DFT results

HSE06 run on near-interfacial oxygen vacancy in the Si₄O₅N₂/Si(001) system, site in the amorphous Si₄O₅N₂ film, 3.4 Å off interface 2, CN = 2 (Si) (remark: one site in one model; one charge is only metastable; this method missed its lab check) finished: trap energy E_T − E_V for the +2/0 transition, referenced to the Si valence band = -0.54 eV, trap depth below the Si conduction band, +2/0 transition = 1.66 eV, (+2/0) charge transition level above the VBM of amorphous Si₄O₅N₂ = 1.78 eV, (+2/0) charge transition level below the CBM of amorphous Si₄O₅N₂ = 4.22 eV, trap energy E_T − E_V for the +1/0 transition, referenced to the Si valence band = -1.18 eV, trap depth below the Si conduction band, +1/0 transition = 2.31 eV
rev-vdW-DF2//r²SCAN+rVV10 run on hydrogen-terminated germanium (111) with one Ge-H bond per top-layer atom, etch step (*Ge)3GeF + H2O(g) → (*Ge)2GeF(OH) + *GeH (H2O breaking the Ge-Ge back bond), periodic slab with a lateral area of 1.25 nm² (remark: r2SCAN+rVV10 missed its lab check on barriers) finished: activation energy from the adsorbed state = 1.91 eV, transition state energy E_TS referenced to the free reactants = 1.62 eV, reverse barrier = 1.03 eV
r2SCAN run on amorphous In₂O₃, O atom (bonded to 4 In at 2.02 to 2.36 Å), defect-free, melt-quenched sample 4 (remark: such values missed their lab check; a learned potential made the glass) finished: ¹⁷O quadrupole coupling C_Q (eQV_zz/h) = 1.87 MHz, η_Q = 0.42
LAK on r²SCAN geometries run on amorphous In-Ga-Zn oxide (In:Ga:Zn = 5:1:6), In atom (bonded to 5 O; 3.74 Å from the defect) at an O vacancy (charge 0; the missing O was bonded to 1 In, 1 Ga and 1 Zn; nearest metals Zn at 1.5 Å, Ga at 1.7 Å, In at 2.7 Å, Zn at 3.2 Å and Zn at 3.4 Å) (remark: such values missed their lab check, which had only other elements; a learned potential made the glass; it may ionize in a larger cell) finished: C_Q(¹¹⁵In) = -249 MHz
LDA run on HfO₂ in the tetragonal P42/nmc phase with 3.12% gadolinium and 3.12% niobium substitution on the cation sublattice, 0 GPa, Hf₃₀GdNbO₆₄ quasirandom supercell, single configuration (remark: the same calculation in r2SCAN+rVV10 missed its lab check) finished: mean static relative permittivity at constant strain = 53.7, lowest principal clamped static permittivity ε^S = 19.3, median principal value of the static relative permittivity tensor, constant strain = 66.1, ε_max^S (static, largest principal value) = 75.9
ωB97M-V//ωB97X-D3(BJ) run on gas-phase dissociative electron attachment e⁻ + CH2=CMeCOOMe → CH3C(CH2)C(O)OCH2⁻ + H, parent molecule: methyl methacrylate (remark: not checked against measurements) finished: thermochemical threshold E_th(0 K) = 3.58 eV
r²SCAN-D4//ωB97X-D3(BJ) run on gas-phase dissociative electron attachment e⁻ + GeCl3(OiPr) → GeCl2(OiPr) + Cl⁻ (remark: not checked against measurements) finished: thermochemical threshold E_th(0 K) = 0.20 eV
LAK with a full core hole on r²SCAN geometries run on amorphous phase of InGaZnO₄ (3 K/ps quench), O atom (of a hydroxyl; neighbours In at 2.11 Å (which has 6 O), In at 2.14 Å (6 O); H at 0.980 Å; 0.98 Å from the defect) at interstitial H (charge +1; as a hydroxyl; nearest metals In at 2.6 Å, Zn at 2.6 Å, In at 2.6 Å, Ga at 2.7 Å and Zn at 2.9 Å), 1 eV line broadening, absolute energy scale set by the measured peak of ZnO (remark: such values missed their lab check; a learned potential made the glass; includes a lasting rearrangement of the glass) finished: photon energy at which the O K-edge absorption cross section first reaches 0.25 Mb = 533.24 eV, center of gravity of the O K-edge absorption from 528 to 548 eV = 539.18 eV, O K-edge XANES peak energy (peak 1 of 3) = 535.8 eV, energy of the 2nd of 3 peaks in the O K-edge XANES = 538.5 eV, O K-edge XAS peak energy E_peak (3rd of 3) = 546.5 eV
PBEsol run on HfO₂ + 37.5 at.% Sn (cation basis), orthorhombic Pbca, antipolar, 0 GPa, Hf₂₀Sn₁₂O₆₄ quasirandom supercell, single configuration (remark: not checked against measurements) finished: computed band gap (counting any defect levels) = 2.8 eV
transition-state theory on ωB97M(2)//PBE0-D3(BJ) run on gas-phase reaction GeCl3(OiPr) → GeHCl3 + Me2CO (remark: not checked against measurements) finished: log10 k_uni (s⁻¹) in the high-pressure limit at 200 °C = -15.7, log10 k_uni (s⁻¹) in the high-pressure limit at 300 °C = -10.6, log10 k_uni (s⁻¹) in the high-pressure limit at 400 °C = -7.1
r2SCAN run on non-crystalline In–Ga–Zn oxide with [In]:[Ga]:[Zn] = 4:1:1, Zn atom (bonded to 4 O; 3.74 Å from the defect) at an O vacancy holding two H (charge +2; as one H on metal and a hydroxyl; the missing O was bonded to 3 In and 1 Ga; nearest metals In at 2.2 Å, In at 2.2 Å, In at 2.3 Å, Ga at 2.4 Å and In at 3.1 Å) (remark: such values missed their lab check; a learned potential made the glass) finished: electric quadrupole interaction constant C_Q(⁶⁷Zn) = 21.4 MHz, η_Q = 0.79
ωB97X-D3(BJ) run on gaseous CrBr4⁻, quartet, anion of: chromium tetrabromide finished: center-to-ligand d_min(Cr–Br) = 2.337 angstrom, maximum centre-to-ligand Cr–Br distance = 2.377 angstrom, smallest Br–Cr–Br bond angle = 104 deg, max. bond angle Br-Cr-Br = 133 deg
B3LYP-D4/C-PCM with no outer waters run on neutral complex [Hf(C₃H₂O₄)(OH)₂(H₂O)₃] in water, distorted pentagonal bipyramidal, singlet, ligand bound by 2 carboxyl O; ligand, in any protonation state: malonate finished: highest harmonic vibrational frequency = 3838 cm⁻¹
ωB97M-V/SMD//B3LYP-D4 run on hydrolytic Ge–N bond cleavage with H₃O⁺ in acidic aqueous solution (oxidised germanium nitride surface modelled as a Ge(OH)₃-NHGe(OH)₃ cluster), with 3 extra explicit water molecules and 1 M etchant, via an associative route (remark: this method missed its lab check) finished: electronic energy of the reactant complex relative to the isolated reactants = -68.1 kJ/mol, electronic energy of the first saddle point (Ge–O bond formation) measured from the separated reactants = -56.8 kJ/mol, electronic energy change on forming the intermediate adduct from the isolated reactants = -77.8 kJ/mol, relative electronic energy of transition state 2 (Ge-N scission and H transfer, separated reactants as zero) = -42.8 kJ/mol, ΔE_elec of the product complex vs. separated reactants = -99.3 kJ/mol
r2SCAN run on cubic diamond (carbon), C–H complex (Cᵢ–Hᵢ), charge +1, Cs symmetry, atom: the defect's C, with 1 H and 3 C as neighbours finished: highest single-atom vibrational wavenumber with all other atoms frozen = 1474 cm⁻¹, Einstein wavenumber along the intermediate principal axis (all other atoms fixed) = 1255 cm⁻¹, Einstein wavenumber along the softest principal axis (all other atoms fixed) = 1068 cm⁻¹
PBEsol run on titanium-doped o-HfO₂ (Pbcn), dopant content 6.25% of cation sites, polar-phase (111) in-plane lattice, ε_∥ = +3%, this phase in its lowest-energy epitaxial orientation, single quasirandom Hf₃₀Ti₂O₆₄ supercell (remark: not checked against measurements) finished: shortest cell edge in the pseudocubic setting = 4.978 angstrom, intermediate-length cell edge in the pseudocubic setting = 5.174 angstrom, largest pseudocubic lattice parameter = 5.564 angstrom
HSE06 on r²SCAN+rVV10 geometries run on Ge-doped t-ZrO₂ (P42/nmc, 6.25% Ge on cation sites), polar-phase (001) in-plane lattice, ε_∥ = -1%, this phase in its lowest-energy epitaxial orientation, single quasirandom Zr₃₀Ge₂O₆₄ supercell (remark: the same calculation in r2SCAN+rVV10 missed its lab check) finished: energy difference from the polar Pca2_1 film, E − E_film(Pca2_1) = -12.6 meV per formula unit
r²SCAN+rVV10 on rev-vdW-DF2 geometries run on bare Cu(100), ordered monolayer of the amine C18H39N (R-NH2 → RNH2*, R = octadecyl), 3.94 molecules per nm², 1 per cell (remark: not checked against measurements) finished: energy of reaction per attached molecule starting from the unfunctionalised substrate and the gas (negative if downhill) = -2.37 eV, work function of the bare surface = 4.66 eV
PBEsol on r²SCAN+rVV10 geometries run on slab model of the orthorhombic Pca21 HfO₂ (001) surface (free-standing, 6 cation layers), c as polar axis, positive polar surface functionalized with NH₂⁻ and negative one with H⁺, areal density 1 per 26 Å² each (remark: not checked against measurements) finished: surface energy per unit area (mean of both faces, relative to the crystal and free NH3 at 0 K) = 1.4 J m⁻², formation energy relative to monoclinic P21/c bulk and gas-phase NH₃ at 0 K = 446.6 meV per cation, energy of the parent bulk crystal relative to the bulk monoclinic (P21/c) phase = 60.0 meV per cation
RPBE//rev-vdW-DF2 run on the reaction CH2N* → HCN* + H* on Si-terminated TaSi2(10-12) (remark: not checked against measurements; the surface itself rearranges) finished: reaction energy with each species adsorbed separately = 0.32 eV
r2SCAN run on sinoite (disilicon dinitride oxide), O vacancy, defect charge of 0 (remark: the vacancy's electrons may be shared out unevenly) finished: average net Bader charge of 2 silicon atoms at a distance of 1.4 Å from the defect centre = 2.30 e, average net Bader charge of 2 nitrogen atoms at a distance of 2.5 Å from the defect centre = -2.30 e, average net Bader charge of 4 nitrogen atoms at a distance of 2.7 Å from the defect centre = -2.30 e, average net Bader charge of 2 silicon atoms at a distance of 3.4 Å from the defect centre = 3.12 e, average net Bader charge of 2 oxygen atoms at a distance of 3.4 Å from the defect centre = -1.64 e, Bader charge of one N atom 3.5 Å from the defect center = -2.31 e
r²SCAN+rVV10 run on 2×1-reconstructed Si(001), otherwise Br-terminated, reaction PH3(g) → PH2* + H* (dissociative adsorption) at the two atoms of one dimer (bare Si and bare Si), 2.36 nm² slab cell finished: length of the newly formed P-Si bond in the product = 2.27 angstrom, length of the newly formed H-Si bond in the product = 1.49 angstrom
harmonic transition-state theory on r²SCAN+rVV10//rev-vdW-DF2 run on dissociation of adsorbed CH into adsorbed C and H atoms on the Hf/N-terminated HfN(100) surface (remark: the same calculation in rev-vdW-DF2 missed its lab check on barriers; the program warned about an electronic state) finished: decadic logarithm of the forward rate coefficient in s⁻¹ at 200 °C = 1.7, decadic logarithm of the forward rate coefficient in s⁻¹ at 300 °C = 3.8, decadic logarithm of the forward rate coefficient in s⁻¹ at 400 °C = 5.3, log10 of the site-normalized backward rate constant in s⁻¹ at unit coverages, 300 °C = 2.0
r²SCAN+rVV10 run on Ta on Mo's site beside an adatom of H in free-standing monolayer 2H-MoS2 (remark: the same atoms are lower as another defect; such values missed their lab check) finished: acceptor ionization energy (0/−) = 1.96 eV, E_CBM - E(0/−) = -0.20 eV, (0/-1) charge transition level relative to the vacuum level = -4.20 eV
r²SCAN+rVV10 run on TiN (100), bare, reaction [C6H3N3]H* + RuO4 → [C6H3N3]ORuO2(OH)* at a full inhibitor layer of benzotriazole (bound by benzotriazole → C6H4N3* + ½ H2; 5.0 per nm²), lateral cell area: 1.78 nm² (remark: not checked against measurements; from a constrained structure, not a true saddle; the adsorbed precursor is ionized, so this holds only at about one per cell; the true top may be higher) finished: activation barrier from the adsorbed state = 0.70 eV
PBE0-D3(BJ)//ωB97X-D3(BJ) run on gas-phase ion-pair formation e⁻ + C4F10 → n-C4F9⁺ + F⁻ + e⁻, parent molecule: decafluorobutane (remark: not checked against measurements) finished: thermochemical threshold E_th(0 K) = 10.88 eV
r2SCAN run on Mn-for-Si substitution at the (011) twin boundary of C54-TiSi₂, 0.88 nm⁻² solute, setting a < b < c finished: minimum Mn-Si distance = 2.36 angstrom, minimum Mn-Ti distance = 2.55 angstrom, Bader-analysis charge state of the manganese solute (negative = electrons gained) = 0.05 e, expansion normal to the boundary relative to the clean boundary = 0.02 angstrom
r2SCAN run on orthorhombic LuTe₃ (lutetium tritelluride) (space group Cmcm), at the r2SCAN equilibrium geometry, lattice constants ordered a < c < b (remark: without dispersion, so weakly bound layers or chains may lie too far apart) finished: Sharvin conductance per unit area through the (001) plane = 0.496 ×10¹⁵ S/m², Sharvin conductance per unit area through the (100) plane = 0.496 ×10¹⁵ S/m², Sharvin conductance per unit area through the (010) plane = 0.0225 ×10¹⁵ S/m², Sharvin conductance per unit area through the (110) plane = 0.489 ×10¹⁵ S/m², Sharvin conductance per unit area through the (101) plane = 0.415 ×10¹⁵ S/m², Sharvin conductance per unit area through the (011) plane = 0.490 ×10¹⁵ S/m²
r²SCAN+rVV10 run on amorphous SiO₂ with a surface OH density of 4.1 nm⁻², etch step (*O)3SiF + FNO(g) → (*O)2SiF2 + *ONO (FNO breaking the Si-O back bond), at the Si atom initially bonded to one F (1.58 Å) and three O (1.60, 1.61, 1.63 Å), 1.60 Å bond cleaved, 1.45 nm² surface cell (remark: not checked against measurements; one patch of a glass that a learned potential made; one site of one small amorphous model; the reference surface relaxed to a lower form; the surface is metastable, as it has a lower form) finished: E_ads = E(surface + reactant) − E(surface) − E(reactant) = -0.51 eV, reaction energy ΔE_r (product relative to isolated reactants) = -0.07 eV, product energy relative to the separated reactants at the best site found = -1.39 eV
r²SCAN+rVV10 run on free-standing HfO₂ slab (parent phase: monoclinic P21/c, orientation: (-111), cation layers: 6), bare, doped with 1 Zr for Hf per 44 Å² cell, dopants in the middle layers (remark: not checked against measurements) finished: mean effective co-ordination number of zirconium = 6.7, mean Zr–ligand bond length = 2.136 angstrom, average Bader effective charge of Zr = 2.68 e, change in bond vectors far from the dopant atoms (mean) = 0.00 angstrom
rev-vdW-DF2 on r²SCAN+rVV10 geometries run on single W atom on suspended pristine single-layer h-BN, 2% biaxial tension applied (remark: the same calculation in r2SCAN+rVV10 missed its lab check) finished: binding energy at the most stable site, relative to the free atom (positive = bound) = 0.39 eV
r2SCAN run on cubic ZnSe (zinc selenide) (space group F-43m), 60° perfect dislocation, b = 1/2⟨110⟩, line direction ⟨110⟩, slip plane (111), lowest-energy core found, periodic dislocation dipole, core separation 19 Å (remark: not checked against measurements; the cell has little or no gap, so it may not be converged) finished: shortest Zn-Se bond length at the Se core = 2.37 angstrom, length of the most extended zinc–selenium bond at the selenium core = 2.68 angstrom